Calculated properties

polar orthorhombic (Pca21) ZrO2 with Mg on 6.25% of the cation sites and W on 6.25% of the cation sites, stress-free, one quasi-random Zr28Mg2W2O64 cell, uniform polarization reversal with oxygen crossing the cation planes, through Pbcm | GGA-PBEsol (remark: the same calculation in r2SCAN+rVV10 missed its lab check; real films switch at far lower fields) | intrinsic coercive field from the path's steepest slope (forward): 14.4 MV/cm | intrinsic coercive field from the path's steepest slope (backward): 13.6 MV/cm
Ge-alloyed polar Pca2₁ Hf0.75Zr0.25O2 with Ge on 3.12% of cation sites, zero pressure, single Hf23Zr8GeO64 SQS realization, uniform (no nucleation or domain walls) switching via Pbcm with through-plane O displacement past the cations | LDA (remark: the same calculation in r2SCAN+rVV10 missed its lab check; real films switch at far lower fields) | intrinsic coercive field from the path's steepest slope (forward): 16.1 MV/cm | intrinsic coercive field from the path's steepest slope (backward): 16.4 MV/cm
Si,C-codoped wurtzite Al0.75Sc0.25N with 4.17% of the cation sites occupied by Si and 4.17% of the anion sites by C, cell relaxed to zero stress, single Al34Sc12Si2C2N46 SQS, all units switched together via the layered hexagonal phase | LDA (remark: the same calculation in r2SCAN+rVV10 missed its lab check; real films switch at far lower fields) | intrinsic coercive field from the path's steepest slope (forward): 13.0 MV/cm | intrinsic coercive field from the path's steepest slope (backward): 11.9 MV/cm
Al0.75Sc0.25N (wurtzite), Hf content 6.25% of cation sites, compensating cation vacancies 2.08% of cation sites, biaxially strained (-3%) (0001) film, single Al32Sc12Hf3N48 SQS, coherent polarization reversal through the layered hexagonal phase | r2SCAN+rVV10 (remark: this method missed its lab check; real films switch at far lower fields) | intrinsic coercive field from the path's steepest slope (forward): 32.4 MV/cm | intrinsic coercive field from the path's steepest slope (backward): 32.7 MV/cm
Hf0.5Zr0.5O2:(Ba,Ta) in the polar Pca2₁ phase, on 6.25% and 12.5% of cation sites respectively, fully relaxed at zero stress, one Hf13Zr13Ta4Ba2O64 special quasirandom structure, uniform switching path that exchanges the polar and spacer layers | r2SCAN+rVV10 (remark: this method missed its lab check; another path to the same state is lower; real films switch at far lower fields) | intrinsic coercive field from the path's steepest slope (forward): 11.5 MV/cm | intrinsic coercive field from the path's steepest slope (backward): 9.9 MV/cm
polar orthorhombic (Pca21) HfO2 with S on 6.25% of the anion sites, stress-free, Hf32O60S4 cell, uniform polarization reversal with oxygen crossing the cation planes, through Pbcm | LDA (remark: the same calculation in r2SCAN+rVV10 missed its lab check; real films switch at far lower fields) | intrinsic coercive field from the path's steepest slope (forward): 12.9 MV/cm | intrinsic coercive field from the path's steepest slope (backward): 12.9 MV/cm
Al–Ti co-doped polar o-phase Hf0.5Zr0.5O2 (Pca2_1) with Al on 6.25% and Ti on 3.12% of cation sites, compensated by vacancies on 1.56% of O sites, zero pressure, single Zr15Hf14Al2TiO63 SQS realization, uniform (no nucleation or domain walls) switching via Pbcm with through-plane O displacement past the cations | r²SCAN (remark: the same calculation in r2SCAN+rVV10 missed its lab check; real films switch at far lower fields) | intrinsic coercive field from the path's steepest slope (forward): 16.4 MV/cm | intrinsic coercive field from the path's steepest slope (backward): 15.5 MV/cm
Hf0.5Zr0.5O2:(Y,W) in the polar Pca2₁ phase, on 12.5% and 6.25% of cation sites respectively, stress-free, single Hf13Zr13Y4W2O64 special quasirandom structure, collective polarization reversal through the nonpolar tetragonal intermediate | r²SCAN (remark: the same calculation in r2SCAN+rVV10 missed its lab check; real films switch at far lower fields) | intrinsic coercive field from the path's steepest slope (forward): 9.8 MV/cm | intrinsic coercive field from the path's steepest slope (backward): 7.6 MV/cm
vacancy-compensated Sc-doped Pca2₁ HfO2, Sc on 6.25% of cation sites and vacancies on 1.56% of O sites, biaxially strained (+1%) (111) film, single Hf30Sc2O63 SQS, coherent polarization reversal, O-crossing path through Pbcm (cation planes traversed) | r2SCAN+rVV10 (remark: this method missed its lab check; real films switch at far lower fields) | intrinsic coercive field from the path's steepest slope (forward): 19.2 MV/cm | intrinsic coercive field from the path's steepest slope (backward): 18.7 MV/cm
polar orthorhombic (Pca21) ZrO2 with Nd on 6.25% of the cation sites and compensating vacancies on 1.56% of the O sites, (001) film at -2% biaxial strain, one quasi-random Zr30Nd2O63 cell, uniform polarization reversal with oxygen crossing the cation planes, through Pbcm | r2SCAN+rVV10 (remark: this method missed its lab check; real films switch at far lower fields) | intrinsic coercive field from the path's steepest slope (forward): 15.1 MV/cm | intrinsic coercive field from the path's steepest slope (backward): 13.3 MV/cm
vacancy-compensated Y-doped Pca2₁ Hf0.25Zr0.75O2, Y on 12.5% of cation sites and vacancies on 3.12% of O sites, fully relaxed at zero stress, one Zr21Hf7Y4O62 special quasirandom structure, uniform switching path that exchanges the polar and spacer layers | GGA-PBEsol (remark: the same calculation in r2SCAN+rVV10 missed its lab check; a more distorted form of the stress-free polar phase is lower; real films switch at far lower fields) | intrinsic coercive field from the path's steepest slope (forward): 6.5 MV/cm | intrinsic coercive field from the path's steepest slope (backward): 3.7 MV/cm
HfO2:Se in the polar Pca21 orthorhombic phase, 3.12% anion-site substitution, Hf32O62Se2 cell at zero stress, coherent polarization reversal via the tetragonal structure | GGA-PBEsol (remark: the same calculation in r2SCAN+rVV10 missed its lab check; the tetragonal structure is distorted; real films switch at far lower fields) | intrinsic coercive field from the path's steepest slope (forward): 15.7 MV/cm | intrinsic coercive field from the path's steepest slope (backward): 23.1 MV/cm
Hf0.5Zr0.5O2:(Y,Ta) in the polar Pca2₁ phase, on 6.25% and 6.25% of cation sites respectively, biaxially strained (0%) (001) film, single Hf14Zr14Y2Ta2O64 SQS, coherent polarization reversal, O-crossing path through Pbcm (cation planes traversed) | GGA-PBEsol (remark: the same calculation in r2SCAN+rVV10 missed its lab check; real films switch at far lower fields) | intrinsic coercive field from the path's steepest slope (forward): 16.6 MV/cm | intrinsic coercive field from the path's steepest slope (backward): 16.8 MV/cm
vacancy-compensated Ba-doped Pca2₁ Hf0.75Zr0.25O2, Ba on 3.12% of cation sites and vacancies on 1.56% of O sites, stress-free, single Hf23Zr8BaO63 special quasirandom structure, collective polarization reversal through the nonpolar tetragonal intermediate | GGA-PBEsol (remark: the same calculation in r2SCAN+rVV10 missed its lab check; real films switch at far lower fields) | intrinsic coercive field from the path's steepest slope (forward): 13.1 MV/cm | intrinsic coercive field from the path's steepest slope (backward): 8.2 MV/cm
ZrO2 (polar orthorhombic, No. 29) doped with Y on 6.25% of cation sites and H on 3.12% of anion sites, stress-free, single Zr30Y2O62H2 special quasirandom structure, collective polarization reversal through the nonpolar tetragonal intermediate | r2SCAN+rVV10 (remark: this method missed its lab check; real films switch at far lower fields) | intrinsic coercive field from the path's steepest slope (forward): 8.7 MV/cm | intrinsic coercive field from the path's steepest slope (backward): 7.5 MV/cm
wurtzite BeO with 50% Zn on the cation sublattice, cell relaxed to zero stress, single Be24Zn24O48 SQS, all units switched together via the layered hexagonal phase | r2SCAN+rVV10 (remark: this method missed its lab check; real films switch at far lower fields) | intrinsic coercive field from the path's steepest slope (forward): 32.5 MV/cm | intrinsic coercive field from the path's steepest slope (backward): 33.0 MV/cm
wurtzite GaN with Li on 2.08% of the cation sites and Si on 4.17% of the cation sites, stress-free, one quasi-random Ga45Si2LiN48 cell, uniform polarization reversal through the layered hexagonal structure | r2SCAN+rVV10 (remark: this method missed its lab check; real films switch at far lower fields) | intrinsic coercive field from the path's steepest slope (forward): 40.7 MV/cm | intrinsic coercive field from the path's steepest slope (backward): 40.8 MV/cm
HfO2:(Mg,Nb) in the polar Pca2₁ phase, on 3.12% and 6.25% of cation sites respectively, zero pressure, single Hf29Nb2MgO64 SQS realization, uniform (no nucleation or domain walls) switching via Pbcm with through-plane O displacement past the cations | LDA (remark: the same calculation in r2SCAN+rVV10 missed its lab check; real films switch at far lower fields) | intrinsic coercive field from the path's steepest slope (forward): 17.6 MV/cm | intrinsic coercive field from the path's steepest slope (backward): 17.8 MV/cm
vacancy-compensated Er-doped Pca2₁ Hf0.5Zr0.5O2, Er on 6.25% of cation sites and vacancies on 1.56% of O sites, (001) film, -2% biaxial strain, Hf15Zr15Er2O63 SQS cell, homogeneous polarization switching with polar and spacer layers interchanged | GGA-PBEsol (remark: the same calculation in r2SCAN+rVV10 missed its lab check; real films switch at far lower fields) | intrinsic coercive field from the path's steepest slope (forward): 10.1 MV/cm | intrinsic coercive field from the path's steepest slope (backward): 7.9 MV/cm
orthorhombic Pca2₁ ZrO2, (011) film, +2% biaxial strain, homogeneous switching via Pbcm with O crossing the cation planes | GGA-PBEsol (remark: the same calculation in r2SCAN+rVV10 missed its lab check; real films switch at far lower fields) | intrinsic coercive field from the path's steepest slope (forward): 13.7 MV/cm | intrinsic coercive field from the path's steepest slope (backward): 13.7 MV/cm
sulfur-substituted Zn0.67Mg0.33O in the wurtzite structure at an anion-site concentration of 4.17%, cell relaxed to zero stress, single Zn32Mg16O46S2 SQS, all units switched together via the layered hexagonal phase | r²SCAN (remark: the same calculation in r2SCAN+rVV10 missed its lab check; real films switch at far lower fields) | intrinsic coercive field from the path's steepest slope (forward): 13.6 MV/cm | intrinsic coercive field from the path's steepest slope (backward): 12.5 MV/cm
wz-AlN:Be,Ge with 8.33% Be and 8.33% Ge as percentages of all cation sites, cell relaxed to zero stress, single Al40Be4Ge4N48 SQS, all units switched together via the layered hexagonal phase | LDA (remark: the same calculation in r2SCAN+rVV10 missed its lab check; real films switch at far lower fields) | intrinsic coercive field from the path's steepest slope (forward): 27.1 MV/cm | intrinsic coercive field from the path's steepest slope (backward): 27.8 MV/cm
wz-AlN:Ca,Hf with 16.7% Ca and 16.7% Hf as percentages of all cation sites, biaxially strained (-1%) (0001) film, single Al32Ca8Hf8N48 SQS, coherent polarization reversal through the layered hexagonal phase | r²SCAN (remark: the same calculation in r2SCAN+rVV10 missed its lab check; real films switch at far lower fields) | intrinsic coercive field from the path's steepest slope (forward): 32.0 MV/cm | intrinsic coercive field from the path's steepest slope (backward): 32.1 MV/cm
wurtzite ZnO with S on 2.08% of the anion sites, stress-free, Zn48O47S cell, uniform polarization reversal through the layered hexagonal structure | LDA (remark: the same calculation in r2SCAN+rVV10 missed its lab check; real films switch at far lower fields) | intrinsic coercive field from the path's steepest slope (forward): 20.7 MV/cm | intrinsic coercive field from the path's steepest slope (backward): 20.8 MV/cm
HfO2:(Sr,W) in the polar Pca2₁ phase, on 6.25% and 6.25% of cation sites respectively, fully relaxed at zero stress, one Hf28Sr2W2O64 special quasirandom structure, uniform switching path that exchanges the polar and spacer layers | r2SCAN+rVV10 (remark: this method missed its lab check; another path to the same state is lower; real films switch at far lower fields) | intrinsic coercive field from the path's steepest slope (forward): 8.3 MV/cm | intrinsic coercive field from the path's steepest slope (backward): 11.4 MV/cm
HfO2 (polar orthorhombic, No. 29) doped with La on 3.12% of cation sites and H on 1.56% of anion sites, stress-free, single Hf31LaO63H special quasirandom structure, collective polarization reversal through the nonpolar tetragonal intermediate | r²SCAN (remark: the same calculation in r2SCAN+rVV10 missed its lab check; real films switch at far lower fields) | intrinsic coercive field from the path's steepest slope (forward): 18.5 MV/cm | intrinsic coercive field from the path's steepest slope (backward): 16.6 MV/cm
wz-GaN:Ca,Zr with 16.7% Ca and 16.7% Zr as percentages of all cation sites, biaxially strained (+2%) (0001) film, single Ga32Ca8Zr8N48 SQS, coherent polarization reversal through the layered hexagonal phase | r²SCAN (remark: the same calculation in r2SCAN+rVV10 missed its lab check; real films switch at far lower fields) | intrinsic coercive field from the path's steepest slope (forward): 21.7 MV/cm | intrinsic coercive field from the path's steepest slope (backward): 21.8 MV/cm
polar orthorhombic (Pca21) ZrO2 with Tb on 6.25% of the cation sites and compensating vacancies on 1.56% of the O sites, stress-free, one quasi-random Zr30Tb2O63 cell, uniform polarization reversal through the tetragonal structure | r2SCAN+rVV10 (remark: this method missed its lab check; real films switch at far lower fields) | intrinsic coercive field from the path's steepest slope (forward): 7.1 MV/cm | intrinsic coercive field from the path's steepest slope (backward): 5.4 MV/cm
ZrO2:(Sr,W) in the polar Pca2₁ phase, on 3.12% and 3.12% of cation sites respectively, stress-free, single Zr30SrWO64 special quasirandom structure, collective polarization reversal through the nonpolar tetragonal intermediate | LDA (remark: the same calculation in r2SCAN+rVV10 missed its lab check; real films switch at far lower fields) | intrinsic coercive field from the path's steepest slope (forward): 8.9 MV/cm | intrinsic coercive field from the path's steepest slope (backward): 9.6 MV/cm
AlN (wurtzite), Zr content 6.25% of cation sites, compensating cation vacancies 2.08% of cation sites, biaxially strained (-2%) (0001) film, single Al44Zr3N48 SQS, coherent polarization reversal through the layered hexagonal phase | GGA-PBEsol (remark: the same calculation in r2SCAN+rVV10 missed its lab check; real films switch at far lower fields) | intrinsic coercive field from the path's steepest slope (forward): 35.4 MV/cm | intrinsic coercive field from the path's steepest slope (backward): 35.4 MV/cm
wurtzite AlN with Ca on 8.33% of the cation sites and Ti on 8.33% of the cation sites, (0001) film at +3% biaxial strain, one quasi-random Al40Ca4Ti4N48 cell, uniform polarization reversal through the layered hexagonal structure | r²SCAN (remark: the same calculation in r2SCAN+rVV10 missed its lab check; real films switch at far lower fields) | intrinsic coercive field from the path's steepest slope (forward): 19.9 MV/cm | intrinsic coercive field from the path's steepest slope (backward): 18.6 MV/cm
wurtzite ZnO with 25% Be on the cation sublattice, biaxially strained (+2%) (0001) film, single Zn36Be12O48 SQS, coherent polarization reversal through the layered hexagonal phase | r2SCAN+rVV10 (remark: this method missed its lab check; real films switch at far lower fields) | intrinsic coercive field from the path's steepest slope (forward): 25.1 MV/cm | intrinsic coercive field from the path's steepest slope (backward): 26.6 MV/cm